Computed values

Crystal, Case, Functional, Remark, "Lowest removal energy found among the sites, with any ligands supplied by the surface [eV]"
Si(100)-(2×1):H (one H on each dimer atom) with 3.4 H per nm² replaced by F, "removal of one surface atom as SiF4(g), simulation cell with a 1.18 nm² cross-section parallel to the surface", rev-vdW-DF2//r2SCAN+rVV10, not checked against measurements; an upper bound, 4.79
"initially bare Cu(111), after adsorbing 1.5 O per nm²", "removal of one surface atom as CuO(g), 0.66 nm² cell", RPBE//r2SCAN+rVV10, not checked against measurements; an upper bound, 4.59